First-principles data

crystal	symmetry	case	functional	remark	result
GaIn2Mg6	P-62m, #189	-	HSE	-	density of states within about 0.2 eV of the Fermi level 0.290 states/eV per atom
In2Na2GeSe6	Cc, #9	neutral Se vacancy (site 2 of 6), 44-atom simulation cell, with respect to the elemental phases	SevenNet-0 (machine-learned potential)	-	formation energy 1.1 eV
Y2H2ClI3	P3m1, #156	neutral Y vacancy (site 1 of 2), 32-atom simulation cell, with respect to the elemental phases	r²SCAN+D3(BJ)	-	formation energy 9.5 eV
Ti2NbTe6	C2/m, #12	isolated sheet, 2L	DFT-LDA	-	density of states within about 0.2 eV of the Fermi level 0.631 states/eV per atom
Ge7S2Se2Te3	Cm, #8	Sn substituting for Ge (site 6 of 7), substitution level 1/28	GGA-PBEsol	-	substitution energy -0.3 eV
InAu2Mg4	R-3m, #166	-	MS1	-	density of states within about 0.4 eV of the Fermi level 0.317 states/eV per atom
CuBaPS4	I-4, #82	-	AM05	-	electron effective mass 1.47 electron masses
SnAg2RaSe4	I222, #23	-	DD-r²SCANH	-	calculated widest gap near the Fermi level 1.476 eV; calculated gap between filled and empty levels 1.476 eV
AgNa2P	Cmcm, #63	neutral Ag self-interstitial, 32-atom simulation cell, with respect to the elemental phases	rev-vdW-DF2	doubtful: it includes the strain energy of another functional's geometry	formation energy 1.5 eV
NbS2	R3m, #160	isolated sheet, 2L	r²SCAN+D3(BJ)	-	work function 5.5 eV
TaZr3S8	R-3m, #166	-	optB88-vdW	-	density of states within about 0.4 eV of the Fermi level 0.316 states/eV per atom
ordered HfZr0.5Ti0.5N(010) surface	Amm2, #38	15.0-Å-thick slab	r²SCAN	-	surface energy 2.4 J/m²
Ni7Mo6	R-3m, #166	-	r²SCAN+rVV10	-	formation energy 0.0 eV per atom
InAlPSb	Cc	(010) surface, 8.5 Å film	HSE	-	mean distance to the nearest neighbour 2.482 Å; distance between the film's outermost nuclei 7.171 Å; shortest distance between two atoms 2.342 Å
AlCoMn2	F-43m, #216	Mg substituting for Mn (next to 4 Co and 4 Mn), substitution level 1/16	r²SCAN	doubtful: the run may have ended in a false, metastable or unconverged electronic or spin state	net spin moment of the cell 59 μB; largest spin moment on one atom 3.620 μB
Zn2RhIr2Y3Mg(010) surface	Amm2, #38	18.5-Å-thick slab	GGA-PBEsol	-	work function 3.0 eV
Sn3GaPt12	P4/mmm, #123	neutral Pt vacancy (site 5 of 5), 32-atom simulation cell, with respect to the elemental phases	r²SCAN+SOC	doubtful: it includes the strain energy of another functional's geometry	formation energy 0.5 eV
AlTa2C MAX phase	P63/mmc, #194	-	mTASK	-	density of states within about 0.4 eV of the Fermi level 0.270 states/eV per atom
CaAg2In	P63/mmc	(10-10) surface, 12.3 Å film	WC	-	density of states within about 0.2 eV of the Fermi level 0.484 states/eV per atom
ordered PbS0.2Te0.4Se0.4	Imm2, #44	-	HSE12	-	calculated band gap 0.9 eV
LiScPdGe	F-43m	-	PET-OMat-S (machine-learned potential)	-	formation energy -0.8 eV per atom
HfNi2As2	P-3m1	(11-20) surface, 5.9 Å film	HSE	doubtful: it includes the strain energy of another functional's geometry	surface energy 1.3 J/m²
MgLaAgSi2	I-4m2	(100) surface, 6.4 Å film	DFT-LDA	doubtful: it includes the strain energy of another functional's geometry	surface energy 1.4 J/m²
GaCuNiLa(11-20) surface	R3m, #160	10.5-Å-thick slab	r²SCAN	-	work function 3.6 eV